Formula  System  Theory  Remark  net Si growth per cycle at 100 °C [atoms/nm²]  net Ti growth per cycle at 100 °C [atoms/nm²]
thermal ALD of TiSi2 on Si-terminated C49-TiSi2(021) (axes a < c < b) from TiCl4, then SiH2Cl2  doses: 10 Pa for 2 s then 100 Pa for 10 s, with 5 s purges  a mean-field microkinetic model on rev-vdW-DF2 (worse than guessing on published processes)  this model missed its lab check; saturation is unsure, as dense layers rebuild the surface; no growth of TiSi2, with solid TiCl3 favoured; that may be false, as this functional puts deposition too far uphill  0.00  0.00